Calculated properties

Formula & Case & Functional & Remark & E(0/-1) − EV, with EV of Si₀.₇₅Ge₀.₂₅ [eV] \\
\hline
B on Si's site with added H near the interface of HfO2/SiO2 on Si0.75Ge0.25(001) strained to Si & 3.1 Å inside Si₀.₇₅Ge₀.₂₅ from interface 1, the top Si₀.₇₅Ge₀.₂₅ (001) surface capped by SiO₂ & HISS & one site in one model; one charge is only metastable; the same calculation in HSE06 missed its lab check & 1.21 \\